Calculations on the surface reaction CH3CH2CH2_ads → CH3CH2CH_ads + H_ads on single-crystal Ru(10-15) with optB88-vdW//rev-vdW-DF2 (remark: not checked against measurements) yield a ΔE_rxn (species adsorbed separately) of -0.20 eV.